Simulation summary

Task: estimate the r2SCAN+rVV10 on rescaled rev-vdW-DF2 geometries result for inward migration of N at Al-terminated γ-TiAl(110) (indices of the four-atom cell, 1.5 N atoms/nm², from its most stable site on the surface to that up to 2.15 Å deep) (remark: not checked against measurements; the slab may have a lower magnetic state).
Answer: E$_a$ (overall, without ZPE) 1.79 eV

Q: What does BEEF-vdW on rescaled rev-vdW-DF2 geometries give for boron diffusion from below toward the Mo(111) surface (1.9 B atoms/nm², from its most stable site 2.15 to 4.3 Å deep to that up to 2.15 Å deep) (remark: not checked against measurements)?
A: The E$_a$ (overall, without ZPE) is 1.49 eV.

Q: What does rev-vdW-DF2 give for inward F diffusion at stepped Ir(211) (the most weakly bound atom of an adsorbed layer of 9.6 F atoms/nm² (7 per cell), with the others left on the surface, from its most stable site up to 2.15 Å deep to that 2.15 to 4.3 Å deep) (remark: not checked against measurements; metastable, as a structure with a displaced host atom lies over 1 eV lower; a lower minimum on the outer side makes the barrier from there higher; the saddle leads to a state with a displaced host atom)?
A: The E$_a$ (overall, without ZPE) is 0.89 eV, the barrier zero-point correction ΔZPE is -0.03 eV and the attempt frequency at 300 °C is 8.6e+12 s⁻¹.

Q: What does BEEF-vdW on rescaled rev-vdW-DF2 geometries give for inward B diffusion at Cu(100) (1.7 B atoms/nm², from its most stable site up to 2.15 Å deep to that 2.15 to 4.3 Å deep) (remark: not checked against measurements; a host atom moved far off its site; metastable, as a structure with a displaced host atom lies lower; a whole plane shifted sideways, so it may depend on the slab's size)?
A: The E$_a$ (overall, without ZPE) is 0.74 eV.